Calculated properties

With r2SCAN meta-GGA, we obtain for KIrTe2 [P-3m1] a lowest zone-centre optic mode frequency (negative when imaginary) of 93.07 cm-1. Calculations on NaCdIrH6 [F-43m] with r2SCAN meta-GGA yield a mass per unit volume of 6.606 g/cm^3, an average distance from each atom to its closest neighbor of 1.837 Å, a length of lattice vector a of 6.949 Å and an average Cd-site bond length (12 nearest neighbors) of 2.458 Å.